With optB88-vdW//rev-vdW-DF2, we obtain for RuO2* dissociation to RuO* + O* on CO/Ru(0001) with 3.9 CO species/nm² (1.02 nm² surface supercell) (remark: the same calculation in rev-vdW-DF2 missed its lab check on clean surfaces' barriers) a transition-state energy relative to the adsorbed reactant of 0.50 eV and an Ea of the reverse step, with the products adsorbed apart as the reference of 0.96 eV.
With rev-vdW-DF2, we obtain for the reaction CH3C(CH2)CH3* → CH3C(CH2)CH2* + H* on Mo(111) (remark: this method missed its lab check) a transition-state energy relative to the adsorbed reactant of 0.21 eV and an apparent activation energy relative to the gas-phase reactant of -1.17 eV.
Calculations on the surface reaction SiH3N(CH3)2(ads) → N(CH3)2(ads) + SiH3(ads) on Ni/Si-terminated NiSi(111) with preadsorbed Si at a coverage of 2.6 nm⁻² (1.16 nm² surface supercell) with r2SCAN+rVV10//rev-vdW-DF2 (remark: the same calculation in rev-vdW-DF2 missed its lab check on clean surfaces' barriers) yield a transition-state energy relative to the adsorbed reactant of 0.35 eV, an apparent activation energy relative to the gas-phase reactant of -0.66 eV and a transition-state energy relative to that on the clean surface, both referenced to the gas phase of 0.96 eV.
With RPBE//rev-vdW-DF2, we obtain for loss of one H atom from adsorbed CH2CH to the surface, forming CH2C* and H*, on Si-terminated MoSi2(112) in the tetragonal phase (remark: the surface itself rearranges) a transition-state energy relative to the adsorbed reactant of 1.30 eV.
Calculations on HCOOH(a) → COOH(a) + H(a) on the Rh(111) facet with RPBE//rev-vdW-DF2 (remark: the saddle is mainly another motion than the bond's breaking) yield a transition-state energy relative to the adsorbed reactant of 0.62 eV and an apparent activation energy relative to the gas-phase reactant of 0.53 eV.
With RPBE//rev-vdW-DF2, we obtain for the conversion of the SiH2OC(CH3)(CHC(CH3)(O)) adsorbate to acetylacetonate and SiH2 adspecies at the Si-terminated (011) surface of the MnP-type phase of RhSi (unit cell with b < a < c) (acac: acetylacetonate) a transition-state energy relative to the adsorbed reactant of 0.94 eV.
With rev-vdW-DF2, we obtain for the elementary step CHNH2* + * → NH2* + CH* on Ir(111) (remark: this method missed its lab check) a transition-state energy relative to the adsorbed reactant of 1.09 eV.
With optB88-vdW//rev-vdW-DF2, we obtain for the reaction Co(tmeda)Cl2* → Co(CH3N(CH2)CH2CH2N(CH3)CH3)Cl2* + H* on Al/Co-terminated CoAl(110) (tmeda: tetramethylethylenediamine) (remark: the same calculation in rev-vdW-DF2 missed its lab check) a transition-state energy relative to the adsorbed reactant of 0.75 eV and an apparent activation energy relative to the gas-phase reactant of -1.29 eV.